First-principles data

Within B3LYP-D4/C-PCM with no outer waters, [Cr(NO$_{3}$)(H$_{2}$O)$_{5}$]²⁺(aq) (octahedral, quartet, ligand bound by 1 O; ligand, in any protonation state: nitrate) is found to have a bond length from Cr to the ligand's O of 1.971 Å, a shortest bond length from Cr to water of 1.984 Å and a longest bond length from Cr to water of 2.005 Å.